When TlCu2Nd2 (P4/mbm, tetragonal) (spin-unpolarized) is calculated with r2SCAN, the volume is 23.1 Å3/atom.